DFT results

Al2SbAs (P-6m2, no. 187), 1 + 1 superlattice / OFR2 / density of states within about 0.4 eV of the Fermi energy: 0.345 states/eV per atom
InSn (P4/mmm, no. 123), 3 + 3 superlattice / HSE06 / density of states within about 0.4 eV of the Fermi energy: 0.405 states/eV per atom
Sc6Ru4FeCo (P4/mmm), 1 + 1 superlattice / AM05 / net magnetization: 0.12 μB per atom
Co2NiCuAl4 (Pmm2, no. 25) / HSE06 / calculated Eg: 0.00 eV
La4Se3S3 (P-1, no. 2), 2 + 2 superlattice / PET-OMat-S (machine-learned potential) / volume per atom: 29.0 Å³/atom
MgCdZn2Se4 (Pmm2, no. 25) / GGA-PBEsol / E_f: -0.76 eV per atom
NbMoNi6 (P-3m1), 2 + 2 superlattice / r2SCAN+rVV10 (remark: doubtful: it includes the strain energy of another functional's geometry) / E_f: -0.12 eV per atom
HfZrTi2N4 (P2/m, no. 10) / LDA / density of states within about 0.4 eV of the Fermi energy: 0.396 states/eV per atom